First-principles data

| formula | space group | theory | result |
|---|---|---|---|
| wurtzite GaAs | P63mc | r2SCAN meta-GGA | one-dimensional r.m.s. amplitude of vibration of gallium atoms at 298 K 0.091 angstrom; one-dimensional r.m.s. amplitude of vibration of arsenic atoms at 298 K 0.083 angstrom |
| BaCa2In6O12 | P-6 | r2SCAN meta-GGA | one-dimensional r.m.s. amplitude of vibration of barium atoms at 298 K 0.092 angstrom; one-dimensional r.m.s. amplitude of vibration of calcium atoms at 298 K 0.079 angstrom; one-dimensional r.m.s. amplitude of vibration of indium atoms at 298 K 0.064 angstrom; one-dimensional r.m.s. amplitude of vibration of oxygen atoms at 298 K 0.080 angstrom |
| BaAu | Pnma | r2SCAN meta-GGA | one-dimensional r.m.s. amplitude of vibration of barium atoms at 298 K 0.127 angstrom; one-dimensional r.m.s. amplitude of vibration of gold atoms at 298 K 0.140 angstrom |
| Rb3K2AuBi2 | R-3m | r2SCAN+rVV10 | one-dimensional r.m.s. amplitude of vibration of rubidium atoms at 298 K 0.193 angstrom; one-dimensional r.m.s. amplitude of vibration of potassium atoms at 298 K 0.182 angstrom; one-dimensional r.m.s. amplitude of vibration of gold atoms at 298 K 0.158 angstrom; one-dimensional r.m.s. amplitude of vibration of bismuth atoms at 298 K 0.157 angstrom |
| BaSbF5 | Pbcm | r2SCAN meta-GGA | one-dimensional r.m.s. amplitude of vibration of barium atoms at 298 K 0.101 angstrom; one-dimensional r.m.s. amplitude of vibration of antimony atoms at 298 K 0.112 angstrom; one-dimensional r.m.s. amplitude of vibration of fluorine atoms at 298 K 0.156 angstrom |
| trechmannite (AgAsS2) | - | r2SCAN meta-GGA | one-dimensional r.m.s. amplitude of vibration of silver atoms at 298 K 0.170 angstrom; one-dimensional r.m.s. amplitude of vibration of arsenic atoms at 298 K 0.122 angstrom; one-dimensional r.m.s. amplitude of vibration of sulfur atoms at 298 K 0.128 angstrom |
| YPt2In | P63/mmc | r2SCAN meta-GGA | one-dimensional r.m.s. amplitude of vibration of yttrium atoms at 298 K 0.080 angstrom; one-dimensional r.m.s. amplitude of vibration of platinum atoms at 298 K 0.084 angstrom; one-dimensional r.m.s. amplitude of vibration of indium atoms at 298 K 0.087 angstrom |
| Ca2SnTe3 | Immm | r2SCAN+rVV10 | one-dimensional r.m.s. amplitude of vibration of calcium atoms at 298 K 0.111 angstrom; one-dimensional r.m.s. amplitude of vibration of tin atoms at 298 K 0.132 angstrom; one-dimensional r.m.s. amplitude of vibration of tellurium atoms at 298 K 0.105 angstrom |
| In7RhGeO8 | F-43m | r2SCAN meta-GGA | one-dimensional r.m.s. amplitude of vibration of indium atoms at 298 K 0.082 angstrom; one-dimensional r.m.s. amplitude of vibration of rhodium atoms at 298 K 0.060 angstrom; one-dimensional r.m.s. amplitude of vibration of germanium atoms at 298 K 0.066 angstrom; one-dimensional r.m.s. amplitude of vibration of oxygen atoms at 298 K 0.083 angstrom |
| CdBeO2 | Pna21 | r2SCAN meta-GGA | one-dimensional r.m.s. amplitude of vibration of cadmium atoms at 298 K 0.087 angstrom; one-dimensional r.m.s. amplitude of vibration of beryllium atoms at 298 K 0.077 angstrom; one-dimensional r.m.s. amplitude of vibration of oxygen atoms at 298 K 0.079 angstrom |
| CuAl5Te8 | C2 | r2SCAN+rVV10 | one-dimensional r.m.s. amplitude of vibration of copper atoms at 298 K 0.134 angstrom; one-dimensional r.m.s. amplitude of vibration of aluminum atoms at 298 K 0.112 angstrom; one-dimensional r.m.s. amplitude of vibration of tellurium atoms at 298 K 0.109 angstrom |
| Cu4HfTe4 | I-42m | r2SCAN+rVV10 | one-dimensional r.m.s. amplitude of vibration of copper atoms at 298 K 0.118 angstrom; one-dimensional r.m.s. amplitude of vibration of hafnium atoms at 298 K 0.080 angstrom; one-dimensional r.m.s. amplitude of vibration of tellurium atoms at 298 K 0.099 angstrom |
| BiCoO(PO4) | P21/c | r2SCAN+U | one-dimensional r.m.s. amplitude of vibration of bismuth atoms at 298 K 0.079 angstrom; one-dimensional r.m.s. amplitude of vibration of cobalt atoms at 298 K 0.080 angstrom; one-dimensional r.m.s. amplitude of vibration of phosphorus atoms at 298 K 0.071 angstrom; one-dimensional r.m.s. amplitude of vibration of oxygen atoms at 298 K 0.097 angstrom |
| Ag3Ge5P6 | I-43m | r2SCAN meta-GGA | one-dimensional r.m.s. amplitude of vibration of silver atoms at 298 K 0.170 angstrom; one-dimensional r.m.s. amplitude of vibration of germanium atoms at 298 K 0.088 angstrom; one-dimensional r.m.s. amplitude of vibration of phosphorus atoms at 298 K 0.086 angstrom |
| hollandite-type BaRu6O12 | - | r2SCAN meta-GGA | one-dimensional r.m.s. amplitude of vibration of barium atoms at 298 K 0.104 angstrom; one-dimensional r.m.s. amplitude of vibration of ruthenium atoms at 298 K 0.059 angstrom; one-dimensional r.m.s. amplitude of vibration of oxygen atoms at 298 K 0.074 angstrom |
| ZnInGaSe4 | I-4 | r2SCAN+rVV10 | one-dimensional r.m.s. amplitude of vibration of zinc atoms at 298 K 0.117 angstrom; one-dimensional r.m.s. amplitude of vibration of indium atoms at 298 K 0.109 angstrom; one-dimensional r.m.s. amplitude of vibration of gallium atoms at 298 K 0.103 angstrom; one-dimensional r.m.s. amplitude of vibration of selenium atoms at 298 K 0.103 angstrom |
| orthorhombic perovskite NdScO3 | - | r2SCAN meta-GGA | one-dimensional r.m.s. amplitude of vibration of neodymium atoms at 298 K 0.069 angstrom; one-dimensional r.m.s. amplitude of vibration of scandium atoms at 298 K 0.061 angstrom; one-dimensional r.m.s. amplitude of vibration of oxygen atoms at 298 K 0.080 angstrom |
| CuPt2S4 | P2/m | r2SCAN meta-GGA | one-dimensional r.m.s. amplitude of vibration of copper atoms at 298 K 0.109 angstrom; one-dimensional r.m.s. amplitude of vibration of platinum atoms at 298 K 0.065 angstrom; one-dimensional r.m.s. amplitude of vibration of sulfur atoms at 298 K 0.075 angstrom |
| Li3Y3HfS8 | R-3m | r2SCAN meta-GGA | one-dimensional r.m.s. amplitude of vibration of lithium atoms at 298 K 0.187 angstrom; one-dimensional r.m.s. amplitude of vibration of yttrium atoms at 298 K 0.093 angstrom; one-dimensional r.m.s. amplitude of vibration of hafnium atoms at 298 K 0.090 angstrom; one-dimensional r.m.s. amplitude of vibration of sulfur atoms at 298 K 0.092 angstrom |
| MgSn3Se4 | R-3m | r2SCAN+rVV10 | one-dimensional r.m.s. amplitude of vibration of magnesium atoms at 298 K 0.122 angstrom; one-dimensional r.m.s. amplitude of vibration of tin atoms at 298 K 0.124 angstrom; one-dimensional r.m.s. amplitude of vibration of selenium atoms at 298 K 0.106 angstrom |
| lanthanum orthoferrite (LaFeO3) | - | r2SCAN+U | one-dimensional r.m.s. amplitude of vibration of lanthanum atoms at 298 K 0.073 angstrom; one-dimensional r.m.s. amplitude of vibration of iron atoms at 298 K 0.062 angstrom; one-dimensional r.m.s. amplitude of vibration of oxygen atoms at 298 K 0.083 angstrom |
| AgTa3O8 | Ibam | r2SCAN meta-GGA | one-dimensional r.m.s. amplitude of vibration of silver atoms at 298 K 0.125 angstrom; one-dimensional r.m.s. amplitude of vibration of tantalum atoms at 298 K 0.058 angstrom; one-dimensional r.m.s. amplitude of vibration of oxygen atoms at 298 K 0.079 angstrom |
| Al2TiCl8 | C2/c | r2SCAN+U+rVV10 | one-dimensional r.m.s. amplitude of vibration of aluminum atoms at 298 K 0.153 angstrom; one-dimensional r.m.s. amplitude of vibration of titanium atoms at 298 K 0.152 angstrom; one-dimensional r.m.s. amplitude of vibration of chlorine atoms at 298 K 0.174 angstrom |
| kesterite Cu2ZnGeS4 | I-4 | r2SCAN meta-GGA | one-dimensional r.m.s. amplitude of vibration of copper atoms at 298 K 0.117 angstrom; one-dimensional r.m.s. amplitude of vibration of zinc atoms at 298 K 0.103 angstrom; one-dimensional r.m.s. amplitude of vibration of germanium atoms at 298 K 0.083 angstrom; one-dimensional r.m.s. amplitude of vibration of sulfur atoms at 298 K 0.089 angstrom |